With r2SCAN+rVV10//rev-vdW-DF2, we obtain for the dissociation of adsorbed CH3OH into adsorbed CH2OH and H on CH2CHCHCH2-precovered Ru(0001) (2.0 CH2CHCHCH2 per nm²) (1.02 nm² cell) (remark: the same calculation in rev-vdW-DF2 missed its lab check on clean surfaces' barriers; it binds differently on the clean surface) an energy of the transition state less that on the clean surface, both relative to the gas of 0.30 eV.